| Formula | System | Method | Remark | q(Si) of the kicked atom (Bader partitioning, before recoil) [e] | Average net atomic charge (Bader) per Si atom bonded to it before the recoil is applied [e] |
|---|---|---|---|---|---|
| Si(100)-(2×1), with one H on each dimer atom | recoil ejection of SiH from the surface, kick 25° from the outward normal at a random open azimuth to the group SiH as a whole, which has 3 Si-Si bonds to the surface and whose Si lies 1.39 Å below the highest atom, 1.18 nm² cell at 0 K | DFT-r2SCAN | Bader's method divides the host's own bonds unreliably | 0.60 | 0.22 |